DFT results

[DFT-HSE06] InAlY2O6 (Cm, No. 8), -1% biaxial strain in the (100) plane: computed electronic band gap = 4.47 eV
[DFT-HSE06] AlGa2In2As5 (R3m, No. 160): computed electronic band gap = 0.74 eV
[SCAN+rVV10] K3BiTe4 (I-43m): computed electronic band gap = 0.00 eV
[DFT-HSE06] CdLiNaO2 (C2/m, No. 12), +1.5% biaxial strain in the (001) plane: computed electronic band gap = 2.41 eV
[DFT-r2SCAN] Fe4V3NbSb4 (P-43m, No. 215): computed electronic band gap = 0.47 eV
[DD-r2SCANH] Be4CsP3 (P4/mmm, No. 123), +1% uniaxial strain along [100]: computed electronic band gap = 1.74 eV
[PBEsol+DMFT] TiTa3 (P4/mmm): computed electronic band gap = 0.00 eV
[optPBE-vdW] Ti2HfC3 (P-3m1, No. 164), at 10 GPa: computed electronic band gap = 0.00 eV
[DFT-HSE06] Lu4S3O4 (Amm2, No. 38), on the lattice of Y4S3O4: computed electronic band gap = 2.90 eV
[MS-B86bl] VNbZr2N4 (P3m1, No. 156): computed electronic band gap = 0.00 eV
[DFT-HSE06] BaLi2SbP (I4mm, No. 107), on the lattice of Li2BaAsP: computed electronic band gap = 0.48 eV
[HSE12s] SrCdO2 (P4/mmm) (remark: doubtful): computed electronic band gap = 0.33 eV